First-principles data

According to GGA-PBE, the (110) surface plane of L10 AuCu (P4/mmm, No. 123) (film 8.1 angstroms in thickness) has a mean distance to the nearest neighbour of 2.705 Å, a distance between the film's outermost nuclei of 6.071 Å and a shortest distance between two atoms of 2.672 Å.